Crystal & System & Method & Remark & Result \\
\hline
N on O's site in amorphous In-Ga-Zn oxide (In:Ga:Zn = 1:1:4) & mean over sites, Fermi level at the conduction band minimum, against ½N2 and ½O2 & HISS & a learned potential made the glass; not checked against measurements, and a related check on crystals missed; a single hole may be bound too weakly & defect formation energy, q = 0 4.73 eV \\
CH3C(CH)C(CH)CH3* on Ru(10-11) & - & RPBE//rev-vdW-DF2 & the same calculation in rev-vdW-DF2 missed its lab check & formation energy ΔEf with respect to gaseous CH4 and H2 5.77 eV \\
a-In-Ga-Zn-O (In:Ga:Zn = 1:2:1) containing an O_i defect & at a site where it rests at charge 0 as a peroxide ion, with O bonded to Ga at 1.93 Å, Zn at 2.11 Å, and O bonded to Ga at 1.93 Å, In at 2.23 Å, Fermi level at the conduction band minimum, against ½O2 & DD-PBE0 & a learned potential made the glass; not checked against measurements, and a related check on crystals missed; a single hole may be bound too weakly; one site in one model & defect formation energy, q = -1 -0.27 eV \\
CH2CNC* on Ir(111) & - & RPBE//rev-vdW-DF2 & the same calculation in rev-vdW-DF2 missed its lab check & E_f [CH4(g)/NH3(g)/H2(g) reference] 5.58 eV \\
cyclo[CH(Si)CHCHCHCH]* on Ru/Si-terminated CsCl-type RuSi(110) & - & r2SCAN+rVV10//rev-vdW-DF2 & the same calculation in rev-vdW-DF2 missed its lab check; some starts fell apart, so it may be short-lived & E_f [SiH4(g)/CH4(g)/H2(g) reference] 5.46 eV \\
SiFCH3 on Si-terminated C54-TiSi2(111) & - & r2SCAN+rVV10//rev-vdW-DF2 & the same calculation in rev-vdW-DF2 missed its lab check & formation energy referenced to gas-phase CH4, SiH4, HF and H2 -1.44 eV \\
interstitial N2 in a-InGaZnO with In:Ga:Zn = 5:1:3 & mean over sites beside voids, Fermi level at the conduction band minimum, against N2 gas & r2SCAN meta-GGA & a learned potential made the glass; not checked against measurements; without dispersion & defect formation energy, q = 0 1.15 eV \\
CH2NCH* on Cu(111) & - & optB88-vdW//rev-vdW-DF2 & the same calculation in rev-vdW-DF2 missed its lab check & E_f [CH4(g)/NH3(g)/H2(g) reference] 3.87 eV \\
CH3C(CH)O adsorbed on the Al/Rh termination of RhAl(110) & - & RPBE//rev-vdW-DF2 & the same calculation in rev-vdW-DF2 missed its lab check & E_f [CH4(g)/H2O(g)/H2(g) reference] 3.85 eV \\
self-trapped holes (a peroxide at charge +2) in amorphous In-Ga oxide (In:Ga = 1:1) & on atoms within a few Å of an O site at the top of the valence band, originally bonded to In at 2.00 Å, In at 2.04 Å, Fermi level at the conduction band minimum, against the perfect film & HISS & a learned potential made the glass; not checked against measurements, and a related check on crystals missed; one site in one model; includes a lasting rearrangement of the glass & defect formation energy, q = +2 4.07 eV \\
SiCH3 adsorbed on Si-terminated MnP-type RhSi(011) (axes b < a < c) & - & rev-vdW-DF2 & this method missed its lab check & E_f [CH4(g)/SiH4(g)/H2(g) reference] -0.54 eV \\
a-In-Ga-Zn-O (In:Ga:Zn = 1:4:1) containing an O_i defect & at a site where it rests at charge 0 as a peroxide ion, with O bonded to Ga at 1.95 Å, Ga at 2.09 Å, and O bonded to Ga at 1.92 Å, Ga at 1.96 Å, Fermi level at the conduction band minimum, against ½O2 & DD-PBE0 & a learned potential made the glass; not checked against measurements, and a related check on crystals missed; a single hole may be bound too weakly; one site in one model & defect formation energy, q = -1 -0.51 eV \\
an O vacancy near the interface of amorphous HfO2 on amorphous In3GaZn2O8 & 5.0 Å into the amorphous In3GaZn2O8 from interface 1, at a site bonded to 3 Ga + 1 Zn, Fermi level at the VBM of amorphous In3GaZn2O8, against O2 molecules & HISS & one site in one model; not checked against measurements & formation energy (q = 0) 4.32 eV \\
ScCl adsorbed on Al/Sc-terminated Al3Sc(111) & - & RPBE//rev-vdW-DF2 & the same calculation in rev-vdW-DF2 missed its lab check & reaction energy of formation from solid scandium, gaseous HCl and gaseous H2 -1.98 eV \\
interstitial O in amorphous In-Ga-O with an In/Ga atomic ratio of 3/1 & at a site where it rests at charge 0 as a peroxide ion, with O bonded to In at 2.11 Å, In at 2.13 Å, and O bonded to In at 2.12 Å, Ga at 2.14 Å, Fermi level at the conduction band minimum, against ½O2 & r2SCAN meta-GGA & a learned potential made the glass; not checked against measurements, and a related check on crystals missed; one site in one model & defect formation energy, q = -2 -0.18 eV \\
interstitial C near the interface of SiO2 on the polar faces of 4H-SiC & 6.1 Å into the 4H-SiC from interface 2, the C face, (000-1), of 4H-SiC against SiO2, bonded to 1 C + 2 Si at charge +2, bonded to 4 Si at charge -2, Fermi level at the VBM of 4H-SiC, against graphite & HISS & one site in one model; a lower state of another sort isn't counted; the defect moves or rebonds away from this site; not checked against measurements & formation energy (q = -1) 9.47 eV \\
CH3NCH2CHN(CH3)CH3 adsorbed on the Ni/Si termination of NiSi(111) & - & rev-vdW-DF2 & this method missed its lab check & E_f [CH4(g)/NH3(g)/H2(g) reference] 3.20 eV \\
an O vacancy near the interface of amorphous Al2O3 on amorphous InGaZn4O7 & 5.0 Å into the amorphous InGaZn4O7 from interface 2, at a site bonded to 1 Ga + 3 In + 1 Zn, Fermi level at the VBM of amorphous InGaZn4O7, against O2 molecules & HSE06 hybrid DFT & one site in one model; not converged with the cell's size; a lower structure may be missing; not checked against measurements & formation energy (q = +2) -1.66 eV \\
Ta(N(CH3)2)3(NH3) adsorbed on N-terminated ε-TaN(10-11) & - & rev-vdW-DF2 & this method missed its lab check & formation energy relative to Ta(s), CH4(g), NH3(g) and H2(g) 1.02 eV \\
interstitial O2 in a-InGaZnO with In:Ga:Zn = 3:2:1 & at a site beside a void where it rests at charge 0 as a triplet O2 molecule, with O bonded to no metal, and O bonded to In at 2.39 Å, Fermi level at the conduction band minimum, against O2 gas & HISS & a learned potential made the glass; not checked against measurements, and a related check on crystals missed; without dispersion; one site in one model & defect formation energy, q = 0 1.67 eV; defect formation energy, q = -1 0.10 eV; defect formation energy, q = -2 -1.09 eV \\
amorphous InGaZnO4 (quenching rate = 270 K/ps) containing one interstitial N2 molecule & at a site beside a void where it rests at charge 0 as an N2 molecule, with N bonded to no metal, and N bonded to no metal, Fermi level at the conduction band minimum, against N2 gas & HISS & a learned potential made the glass; not checked against measurements; without dispersion; one site in one model & defect formation energy, q = 0 1.06 eV \\
cyclo[CH2CH2CH2CH2CH] on the Ni termination of δ-Ni2Si(100) (cell axes b < a < c) & - & optB88-vdW//rev-vdW-DF2 & the same calculation in rev-vdW-DF2 missed its lab check & formation energy ΔEf with respect to gaseous CH4 and H2 3.36 eV \\
MoO adsorbed on Mo/N-terminated β-Mo2N(001) & - & r2SCAN+rVV10//rev-vdW-DF2 & the same calculation in rev-vdW-DF2 missed its lab check & reaction energy of formation from solid molybdenum, gaseous H2O and gaseous H2 0.46 eV \\
Nb(CH3NCH2)(N(CH3)2)4 adsorbed on Si-terminated NbSi2(10-12) & - & rev-vdW-DF2 & this method missed its lab check & formation energy relative to Nb(s), CH4(g), NH3(g) and H2(g) 7.58 eV \\
atomic H adsorbed on Si-terminated CoSi2(111) precovered with 13.5 Si per nm² & 1.12 nm² cell & r2SCAN+rVV10//rev-vdW-DF2 & the same calculation in rev-vdW-DF2 missed its lab check on clean surfaces & ΔEf (vs. H2(g)) -0.52 eV; adsorption energy penalty vs. the clean surface (positive = weaker binding) -0.02 eV \\
CH2CN adsorbed on N/Ti-terminated TiN(100) & - & r2SCAN+rVV10//rev-vdW-DF2 & the same calculation in rev-vdW-DF2 missed its lab check & E_f [CH4(g)/NH3(g)/H2(g) reference] 2.74 eV \\
SiH3SiH2 on (CH3)3CN-precovered Mo(110) (1.7 (CH3)3CN/nm²) & 1.75 nm² cell & optB88-vdW//rev-vdW-DF2 & the same calculation in rev-vdW-DF2 missed its lab check on clean surfaces & formation energy ΔEf with respect to gaseous SiH4 and H2 -2.26 eV \\
Cl_O in amorphous In-Ga-Zn-O (In:Ga:Zn = 2:1:2) & at an O site originally bonded to Ga at 1.80 Å, Zn at 1.96 Å, In at 2.10 Å, Fermi level at the conduction band minimum, against ½Cl2 and ½O2 & HSE06 (relaxed in HSE06) & a learned potential made the glass; not checked against measurements; one site in one model & defect formation energy, q = +1 2.05 eV; defect formation energy, q = -1 5.86 eV \\
an O vacancy near the interface of amorphous Al2O3 on amorphous In3GaZn2O8 & 0.4 Å into the amorphous Al2O3 from interface 1, at a site bonded to 3 Al, Fermi level at the VBM of amorphous In3GaZn2O8, against O2 molecules & HISS & one site in one model; not converged with the cell's size; a lower structure may be missing; not checked against measurements & formation energy (q = +2) -2.57 eV \\
interstitial H near the interface of pseudomorphic Si on Si0.75Ge0.25(001) & 1.3 Å into the Si from interface 1, bonded to 2 Si at charge +1, bonded to 1 Si at charge -1, Fermi level at the VBM of Si0.75Ge0.25, against H2 molecules & HSE06 hybrid DFT & one site in one model; not checked against measurements & formation energy (q = +1) 1.01 eV; formation energy (q = 0) 1.71 eV; formation energy (q = -1) 2.18 eV \\
Al(CH3)Cl* on Co(0001) & - & rev-vdW-DF2 & this method missed its lab check; some starts fell apart, so it may be short-lived & formation energy relative to Al(s), CH4(g), HCl(g) and H2(g) -1.89 eV \\
CHCHCO* on Rh(211) & - & optB88-vdW//rev-vdW-DF2 & the same calculation in rev-vdW-DF2 missed its lab check & E_f [CH4(g)/H2O(g)/H2(g) reference] 2.94 eV \\